Q: What does r²SCAN0 give for perovskite YGaO3 (Pnma)?
A: The theoretical largest gap near E_F is 7.344 eV and the theoretical energy of the lowest unoccupied state relative to the highest occupied state is 7.344 eV.

Task: estimate the hybrid DFT (HSE06) result for HgZn4Se2Te3 (Cm).
Answer: theoretical largest gap near E_F 0.636 eV and theoretical energy of the lowest unoccupied state relative to the highest occupied state 0.636 eV

Task: estimate the DFT (r2SCAN) result for ZrNbNO3 (#4).
Answer: theoretical largest gap near E_F 2.849 eV and theoretical energy of the lowest unoccupied state relative to the highest occupied state 2.849 eV

Q: What does HSE06+D3(BJ) give for a Bi-for-Sn substitution in HfSnS4 (#12) (1 out of 6)?
A: The theoretical largest gap near E_F is 1.286 eV and the theoretical energy of the lowest unoccupied state relative to the highest occupied state is 0.000 eV.